When gaseous GeBr3I⁺ (doublet, cation of: tribromoiodogermane) is calculated with ωB97X-D3(BJ), the shortest Ge-Br distance (center to ligand) is 2.215 Å, the longest Ge-Br distance (center to ligand) is 2.302 Å, the Ge-I distance is 2.540 Å, the smallest Br-Ge-Br angle is 114 degrees, the largest Br-Ge-Br angle is 118 degrees and the smallest Br-Ge-I angle is 79 degrees.
When gaseous [GeBr2]2 is calculated with PBE0-D3(BJ), the shortest Ge-Br distance (centre to ligand) is 2.350 Å, the longest Ge-Br distance (centre to ligand) is 2.611 Å, the intrinsic atomic orbital charge on the central Ge is 0.44 e, the Bader charge on the central Ge is 1.00 e and the distance between the two central atoms is 3.452 Å.